At the r2SCAN level, LaFe₆Al₆ (No. 71) shows a bulk modulus B of 112 GPa.
According to r2SCAN shifted to the HSE06 gap, LaB₂O₄Br (No. 2) has an energy at which direct absorption first reaches 1 per micrometre of 5.53 eV, a computed excess of the optical onset over the energy gap of 0.03 eV, an energy at which direct absorption first reaches 10 per micrometre of 6.63 eV, a direct-transition absorption coefficient α(589 nm) of 0.00 per μm and a limiting efficiency of a 0.5-micrometre-thick solar cell based on the direct absorption spectrum of 0.0 %.
At the r2SCAN level, KHg2InF8 (P-1) shows a computed minimum direct band gap with spin-orbit coupling of 2.73 eV.
At the r2SCAN level, 2H-germanium shows a bulk modulus B of 71 GPa. Measurements on Ge (4-coordinated, Fd-3m) find a bulk modulus of 75 GPa.
According to r2SCAN+rVV10, La6MnBi2 (P-62m) has a La 5d orbital occupancy per atom of 2.2, an occupied La 5d band center relative to the Fermi level of -1.38 eV, a La 4f orbital occupancy per atom of 0.1, an occupied La 4f band center relative to the Fermi level of -1.12 eV, a Mn 3d orbital occupancy per atom of 5.4 and an occupied Mn 3d band center relative to the Fermi level of -3.23 eV.
According to r2SCAN+rVV10, U₂AuSb₄ (No. 115) has a net magnetization of 0.00 μB/atom.
At the r2SCAN level, Ag₂MnCr₂S₆ (No. 12) shows an Ag 4d orbital occupancy per atom of 9.8, an Ag 4d-band center vs. VBM (occupied states) of -3.69 eV, a Mn 3d orbital occupancy per atom of 5.2, a Mn 3d-band center vs. VBM (occupied states) of -3.57 eV, a Cr 3d orbital occupancy per atom of 4.7 and a Cr 3d-band center vs. VBM (occupied states) of -2.21 eV.
At the r2SCAN level, LiMgSbO₄ (No. 74) shows an electric field gradient (EFG) Vzz at lithium nuclei of 0.069 ×10²¹ V/m², a (Vxx − Vyy)/Vzz at the Li site of 0.96, an abs(CQ) for Li of 0.066 MHz, a highest-frequency Li NQR line of 0.038 MHz, an electric field gradient (EFG) Vzz at magnesium nuclei of 1.55 ×10²¹ V/m² and a (Vxx − Vyy)/Vzz at the Mg site of 0.40.
At the r2SCAN level, NaMo₃Se₃ (No. 176) shows a shear modulus G of 20.2 GPa, a Young's modulus (Y) of 52.0 GPa, a Poisson's ratio of 0.29, a theoretical density of 6.08 g/cc, a bulk modulus (K) of 30.4 GPa and a universal anisotropic index of 5.8.
According to r2SCAN+rVV10 shifted to the HSE06 gap, K₃HCl₂ (No. 164) has a long-wavelength refractive index of 1.56, an electronic dielectric constant of 2.42, a refractive index n (λ = 589 nm) of 1.58, a long-wavelength birefringence of 0.000, a refractive-index anisotropy at 589 nm of 0.001 and an Abbe number of 34.
According to r2SCAN, HgCo(SCN)4 (I-4) has a N 2p orbital occupancy per atom of 3.8, a N 2p-band center vs. VBM (occupied states) of -4.36 eV, a S 3p orbital occupancy per atom of 4.3 and a S 3p-band center vs. VBM (occupied states) of -2.77 eV.
At the r2SCAN level, La₄MgZn₃ (No. 47) (remark: metallic, and in good metals electrons carry most of the heat) shows a Pugh's ratio B/G of 1.83, a longitudinal sound velocity of 3.62 km/s, a transverse speed of sound of 2.04 km/s, an average acoustic velocity of 2.27 km/s, a Debye temperature (ΘD) of 224 K and a κL,min of 0.47 W/m-K.
At the r2SCAN level, Sc₂MgCSb (No. 123) shows an ε″ (interband, 3 eV) of 15 and an ε″ (interband, 5 eV) of 7.7.
At the r2SCAN level, LaYNiPt (No. 38) shows an electronic density of states at the Fermi level N(EF) of 0.73 per eV per atom.
At the r2SCAN level, Mg4HfNb3N8 (R-3m) shows an ε″ (interband, 3 eV) of 8.5 and an ε″ (interband, 5 eV) of 3.5.
At the r2SCAN level, Ca₃Au₂Zn (No. 62) shows a plasma frequency of 2.81 eV, a root-mean-square Fermi velocity of 3.55 ×10⁵ m/s, a ρλ of 24.7 ×10⁻¹⁶ Ω m², a ħω_p,min of 2.11 eV, a largest principal plasma frequency of 3.45 eV and a ρλ product along the best axis of 17.8 ×10⁻¹⁶ Ω m².
According to r2SCAN, ErBi₂O₄Cl (No. 123) has a NN Bi–O separation of 2.22 Å, a NN Er–O separation of 2.35 Å and a NN Bi–Cl separation of 3.38 Å.
At the r2SCAN+U level, La₁₆Ni₈O₃₃ (No. 82) shows a formation enthalpy of -3.00 eV/atom.
According to r2SCAN+rVV10, C4H4Li2O6 (P21/c) has an effective mass of electrons at an angle of 8° to the normal of the (100) plane of 1.0 mₑ, a me* (8° from [001]) of 2.0 mₑ and an electron effective mass me* along the b direction of 6.2 mₑ.
According to r2SCAN, Co₂NiGe (No. 123) has an optical dielectric constant (real part, 633 nm) of -2.6 and an imaginary part of the relative permittivity at 633 nm of 36.
According to r2SCAN+rVV10, Sb3As (Pmm2) has an As 4p orbital occupancy per atom of 3.4 and an occupied As 4p band center relative to the Fermi level of -3.32 eV.
At the r2SCAN level, CaPt₄Au₈ (No. 139) shows a cell volume per atom of 18.4 A^3/atom.
According to r2SCAN+U, CsRb₂NpBr₆ (No. 14) has an E_above_hull of 28 meV/atom and a theoretical density of 3.97 g/cc.
According to HSE06, CaIrF6 (R-3) has a computed band gap of 2.10 eV.
According to r2SCAN, PbPaF₇ (No. 11) has a Pa 5f orbital occupancy per atom of 1.3, a Pa 5f-band center vs. VBM (occupied states) of -2.40 eV, a F 2p orbital occupancy per atom of 5.4 and a F 2p-band center vs. VBM (occupied states) of -2.29 eV.
According to r2SCAN, RuRh₂Pt (No. 123) has a formation enthalpy of -0.04 eV/atom.
According to r2SCAN, Y₂Co₂Ga₃ (No. 12) has a stiffness coefficient c46 of 0.9 GPa.
According to r2SCAN+U, CeEu₂TaO₆ (No. 14) has a CBM effective mass of 1.30 mₑ.
According to r2SCAN+rVV10, Ca₂SnBi (No. 123) has a L* value of 78, a CIELAB a* of 11, a CIELAB b* of 14 and a chroma in the CIE L*a*b* colour space of 18.
At the r2SCAN level, Gd₆H₂C₃O (No. 12) shows a formation enthalpy of -0.94 eV/atom.
At the r2SCAN level, La₂NiAl₆Si₄ (No. 166) shows a ρλ product along the least favorable axis of 73.5 ×10⁻¹⁶ Ω m².
At the r2SCAN level, CrRh4AgGa2 (P4/mmm) shows a plasma frequency of 2.98 eV, a root-mean-square Fermi velocity of 3.92 ×10⁵ m/s, a ρλ of 24.7 ×10⁻¹⁶ Ω m², a ħω_p,min of 2.86 eV, a largest principal plasma frequency of 3.04 eV and a ρλ product along the best axis of 24.3 ×10⁻¹⁶ Ω m².